Compound, Symmetry, System, Theory, Remark, net magnetic moment μ [Bohr magnetons per atom]
TbAl2Si2, P-3m1, -, r2SCAN+SOC, -, 1.16
(001)-oriented WIrCo₂ surface, Cmcm, 8.3 Å film, PBEsol, -, 0.27
Ti5MoMn6, -, "(001) film, about 12 Å thick ({110} on the underlying cubic axes), with Hf for the outermost Ti", AM05, -, 0.35
(010)-oriented WVO₄ surface, Pbcn, 11.0 Å film, r2SCAN, not the ground state, 0.50
(10-11)-oriented Co₃Al₄ surface, R-3m, 10.2 Å film, r2SCAN+rVV10, -, 0.18
NpO₂F₂, R-3m, -, LDA+U, -, 0.20
(100)-oriented VFe₂Pt₂ surface, C2/m, 8.9 Å film, PBEsol, doubtful, 0.84
CsSmS₂, R-3m, -, PBEsol+D3(BJ)+U+SOC, -, 1.24
ScVO3, Pnma, "(001) surface, 7.5 Å film", HSE06, -, 0.40
(100)-oriented CaMnRuSi₂ surface, I-4m2, 6.0 Å film, PBEsol, -, 0.61
Mg₂CoBr₆, P-31m, -, rev-vdW-DF2, -, 0.33
Cu₄Rh₂Ti₅Al, I4mm, -, PBEsol, -, 0.16